{"compound": "rhombohedral KTlI2", "space_group": "R3m", "method": "SG4", "K_0 [GPa]": 13}
{"compound": "SbTe5", "space_group": "P2/m", "system": "+3% biaxial strain in the (001) plane", "method": "HSEsol", "atomic volume [A^3/atom]": 32}
{"compound": "orthorhombic Sc5AlN6", "space_group": "Pmmm", "method": "r2SCAN", "m_h* (harmonic average over directions) [mₑ]": 0.366}
{"compound": "RhPd", "space_group": "P4/mmm", "method": "r2SCAN+rVV10", "atomic volume [A^3/atom]": 14}